Computed values

Formula	Case	Method	Remark	Result
gaseous GaMe(NMe3)	name: methyl(trimethylamine)gallium	binary-encounter-Bethe (BEB) theory on G0W0 levels//ωB97X-D3(BJ)	not checked against measurements	k_ion (Maxwellian electrons, kBT = 2 eV) 1.4e-15 m³/s; k_ion (Maxwellian electrons, kBT = 3 eV) 6.9e-15 m³/s; k_ion (Maxwellian electrons, kBT = 5 eV) 3.3e-14 m³/s; k_ion (Maxwellian electrons, kBT = 10 eV) 1.5e-13 m³/s
gaseous TiMe	name: methyltitanium	binary-encounter-Bethe (BEB) theory on G0W0 levels//ωB97X-D3(BJ)	not checked against measurements	k_ion (Maxwellian electrons, kBT = 2 eV) 1.4e-15 m³/s; k_ion (Maxwellian electrons, kBT = 3 eV) 6.5e-15 m³/s; k_ion (Maxwellian electrons, kBT = 5 eV) 2.6e-14 m³/s; k_ion (Maxwellian electrons, kBT = 10 eV) 9.1e-14 m³/s
gaseous Ru(MeCp)2	name: bis(methylcyclopentadienyl)ruthenium	binary-encounter-Bethe (BEB) theory on Hartree-Fock orbitals with an ωB97M-V threshold	not checked against measurements	k_ion (Maxwellian electrons, kBT = 2 eV) 2e-15 m³/s
gaseous SeI	name: selenium monoiodide	binary-encounter-Bethe (BEB) theory on G0W0 levels//ωB97X-D3(BJ)	not checked against measurements	k_ion (Maxwellian electrons, kBT = 2 eV) 6.3e-16 m³/s; k_ion (Maxwellian electrons, kBT = 3 eV) 4.2e-15 m³/s; k_ion (Maxwellian electrons, kBT = 5 eV) 2.2e-14 m³/s; k_ion (Maxwellian electrons, kBT = 10 eV) 9.4e-14 m³/s
gaseous SiH3Ph	name: phenylsilane	binary-encounter-Bethe (BEB) theory on G0W0 levels//ωB97X-D3(BJ)	not checked against measurements	k_ion (Maxwellian electrons, kBT = 2 eV) 5.5e-16 m³/s; k_ion (Maxwellian electrons, kBT = 3 eV) 4.3e-15 m³/s; k_ion (Maxwellian electrons, kBT = 5 eV) 2.7e-14 m³/s; k_ion (Maxwellian electrons, kBT = 10 eV) 1.3e-13 m³/s
gaseous NiCp2	name: bis(cyclopentadienyl)nickel	binary-encounter-Bethe (BEB) theory on G0W0 levels//ωB97X-D3(BJ)	not checked against measurements	k_ion (Maxwellian electrons, kBT = 2 eV) 1.4e-15 m³/s; k_ion (Maxwellian electrons, kBT = 3 eV) 8.2e-15 m³/s; k_ion (Maxwellian electrons, kBT = 5 eV) 4.4e-14 m³/s; k_ion (Maxwellian electrons, kBT = 10 eV) 2e-13 m³/s
gaseous BH3(NHMe2)	name: (dimethylamine)trihydridoboron	binary-encounter-Bethe (BEB) theory on G0W0 levels//ωB97X-D3(BJ)	not checked against measurements	k_ion (Maxwellian electrons, kBT = 2 eV) 2.5e-16 m³/s; k_ion (Maxwellian electrons, kBT = 3 eV) 2.2e-15 m³/s; k_ion (Maxwellian electrons, kBT = 5 eV) 1.5e-14 m³/s; k_ion (Maxwellian electrons, kBT = 10 eV) 8.1e-14 m³/s
gaseous AlCl(NMe3)	name: chloro(trimethylamine)aluminium	binary-encounter-Bethe (BEB) theory on G0W0 levels//ωB97X-D3(BJ)	not checked against measurements	k_ion (Maxwellian electrons, kBT = 2 eV) 1.3e-15 m³/s; k_ion (Maxwellian electrons, kBT = 3 eV) 7e-15 m³/s; k_ion (Maxwellian electrons, kBT = 5 eV) 3.5e-14 m³/s; k_ion (Maxwellian electrons, kBT = 10 eV) 1.5e-13 m³/s
gaseous Sb(NMe2)	name: (dimethylamido)antimony	binary-encounter-Bethe (BEB) theory on G0W0 levels//ωB97X-D3(BJ)	not checked against measurements; a ground state's spin is unsure	k_ion (Maxwellian electrons, kBT = 2 eV) 1.2e-15 m³/s; k_ion (Maxwellian electrons, kBT = 3 eV) 6.2e-15 m³/s; k_ion (Maxwellian electrons, kBT = 5 eV) 2.9e-14 m³/s; k_ion (Maxwellian electrons, kBT = 10 eV) 1.2e-13 m³/s
gaseous Rh(Me-amd)2	name: bis(N,N'-dimethylacetamidinato)rhodium	binary-encounter-Bethe (BEB) theory on G0W0 levels//ωB97X-D3(BJ)	not checked against measurements	k_ion (Maxwellian electrons, kBT = 2 eV) 3e-15 m³/s; k_ion (Maxwellian electrons, kBT = 3 eV) 1.6e-14 m³/s; k_ion (Maxwellian electrons, kBT = 5 eV) 7.5e-14 m³/s; k_ion (Maxwellian electrons, kBT = 10 eV) 3.2e-13 m³/s
gaseous SnMe2I2	name: diiododimethyltin	binary-encounter-Bethe (BEB) theory on G0W0 levels//ωB97X-D3(BJ)	not checked against measurements	k_ion (Maxwellian electrons, kBT = 2 eV) 1.1e-15 m³/s; k_ion (Maxwellian electrons, kBT = 3 eV) 7.6e-15 m³/s; k_ion (Maxwellian electrons, kBT = 5 eV) 4.3e-14 m³/s; k_ion (Maxwellian electrons, kBT = 10 eV) 1.9e-13 m³/s
gaseous YCl3(OMe2)	name: trichloro(dimethyl ether)yttrium	binary-encounter-Bethe (BEB) theory on G0W0 levels//ωB97X-D3(BJ)	not checked against measurements	k_ion (Maxwellian electrons, kBT = 2 eV) 4.8e-16 m³/s; k_ion (Maxwellian electrons, kBT = 3 eV) 4.4e-15 m³/s; k_ion (Maxwellian electrons, kBT = 5 eV) 3e-14 m³/s; k_ion (Maxwellian electrons, kBT = 10 eV) 1.6e-13 m³/s
gaseous HfCl2(OMe)2	name: dichlorodimethoxohafnium	binary-encounter-Bethe (BEB) theory on Hartree-Fock orbitals with an ωB97M-V threshold	not checked against measurements	k_ion (Maxwellian electrons, kBT = 2 eV) 2.3e-16 m³/s; k_ion (Maxwellian electrons, kBT = 3 eV) 2.4e-15 m³/s
gaseous Hf(OEt)	name: ethoxohafnium	binary-encounter-Bethe (BEB) theory on G0W0 levels//ωB97X-D3(BJ)	not checked against measurements	k_ion (Maxwellian electrons, kBT = 2 eV) 3e-15 m³/s; k_ion (Maxwellian electrons, kBT = 3 eV) 1.2e-14 m³/s; k_ion (Maxwellian electrons, kBT = 5 eV) 4.4e-14 m³/s; k_ion (Maxwellian electrons, kBT = 10 eV) 1.5e-13 m³/s
gaseous ScCl3(PMe3)	name: trichloro(trimethylphosphine)scandium	binary-encounter-Bethe (BEB) theory on Hartree-Fock orbitals with an ωB97M-V threshold	not checked against measurements	k_ion (Maxwellian electrons, kBT = 2 eV) 4.1e-16 m³/s; k_ion (Maxwellian electrons, kBT = 3 eV) 4e-15 m³/s; k_ion (Maxwellian electrons, kBT = 5 eV) 2.9e-14 m³/s; k_ion (Maxwellian electrons, kBT = 10 eV) 1.6e-13 m³/s
gaseous VMe2	name: dimethylvanadium	binary-encounter-Bethe (BEB) theory on G0W0 levels//ωB97X-D3(BJ)	not checked against measurements	k_ion (Maxwellian electrons, kBT = 2 eV) 6.3e-16 m³/s; k_ion (Maxwellian electrons, kBT = 3 eV) 4e-15 m³/s; k_ion (Maxwellian electrons, kBT = 5 eV) 2.1e-14 m³/s; k_ion (Maxwellian electrons, kBT = 10 eV) 9.4e-14 m³/s
gaseous Ga(MeCp)	name: (methylcyclopentadienyl)gallium	binary-encounter-Bethe (BEB) theory on G0W0 levels//ωB97X-D3(BJ)	not checked against measurements	k_ion (Maxwellian electrons, kBT = 2 eV) 9.4e-16 m³/s; k_ion (Maxwellian electrons, kBT = 3 eV) 5.9e-15 m³/s; k_ion (Maxwellian electrons, kBT = 5 eV) 3.2e-14 m³/s; k_ion (Maxwellian electrons, kBT = 10 eV) 1.4e-13 m³/s
gaseous Rh(O)H	name: hydridooxorhodium	binary-encounter-Bethe (BEB) theory on G0W0 levels//ωB97X-D3(BJ)	not checked against measurements	k_ion (Maxwellian electrons, kBT = 2 eV) 3e-16 m³/s; k_ion (Maxwellian electrons, kBT = 3 eV) 2.2e-15 m³/s; k_ion (Maxwellian electrons, kBT = 5 eV) 1.3e-14 m³/s; k_ion (Maxwellian electrons, kBT = 10 eV) 6.1e-14 m³/s
gaseous ZrCl2(NH2)	name: amidodichlorozirconium	binary-encounter-Bethe (BEB) theory on G0W0 levels//ωB97X-D3(BJ)	not checked against measurements	k_ion (Maxwellian electrons, kBT = 2 eV) 6.5e-16 m³/s; k_ion (Maxwellian electrons, kBT = 3 eV) 4.3e-15 m³/s; k_ion (Maxwellian electrons, kBT = 5 eV) 2.4e-14 m³/s; k_ion (Maxwellian electrons, kBT = 10 eV) 1.1e-13 m³/s
gaseous SeHPh	name: hydrido(phenyl)selenium	binary-encounter-Bethe (BEB) theory on G0W0 levels//ωB97X-D3(BJ)	not checked against measurements	k_ion (Maxwellian electrons, kBT = 2 eV) 8.6e-16 m³/s; k_ion (Maxwellian electrons, kBT = 3 eV) 5.7e-15 m³/s; k_ion (Maxwellian electrons, kBT = 5 eV) 3.1e-14 m³/s; k_ion (Maxwellian electrons, kBT = 10 eV) 1.4e-13 m³/s
gaseous NiCl2(OMe2)	name: dichloro(dimethyl ether)nickel	binary-encounter-Bethe (BEB) theory on G0W0 levels//ωB97X-D3(BJ)	not checked against measurements	k_ion (Maxwellian electrons, kBT = 2 eV) 3.1e-16 m³/s; k_ion (Maxwellian electrons, kBT = 3 eV) 2.9e-15 m³/s; k_ion (Maxwellian electrons, kBT = 5 eV) 2e-14 m³/s; k_ion (Maxwellian electrons, kBT = 10 eV) 1.1e-13 m³/s
gaseous ScCl2(OtBu)	name: (tert-butoxo)dichloroscandium	binary-encounter-Bethe (BEB) theory on Hartree-Fock orbitals with an ωB97M-V threshold	not checked against measurements	k_ion (Maxwellian electrons, kBT = 2 eV) 2.8e-16 m³/s; k_ion (Maxwellian electrons, kBT = 3 eV) 3e-15 m³/s; k_ion (Maxwellian electrons, kBT = 5 eV) 2.3e-14 m³/s; k_ion (Maxwellian electrons, kBT = 10 eV) 1.3e-13 m³/s
gaseous SiEt(NMe2)2	name: bis(dimethylamido)(ethyl)silicon	binary-encounter-Bethe (BEB) theory on G0W0 levels//ωB97X-D3(BJ)	not checked against measurements	k_ion (Maxwellian electrons, kBT = 2 eV) 1.3e-15 m³/s; k_ion (Maxwellian electrons, kBT = 3 eV) 7.7e-15 m³/s; k_ion (Maxwellian electrons, kBT = 5 eV) 4.2e-14 m³/s; k_ion (Maxwellian electrons, kBT = 10 eV) 2e-13 m³/s
gaseous Mg(OH)(OEt)	name: ethoxo(hydroxo)magnesium	binary-encounter-Bethe (BEB) theory on G0W0 levels//ωB97X-D3(BJ)	not checked against measurements	k_ion (Maxwellian electrons, kBT = 2 eV) 3.2e-16 m³/s; k_ion (Maxwellian electrons, kBT = 3 eV) 2.6e-15 m³/s; k_ion (Maxwellian electrons, kBT = 5 eV) 1.7e-14 m³/s; k_ion (Maxwellian electrons, kBT = 10 eV) 8.7e-14 m³/s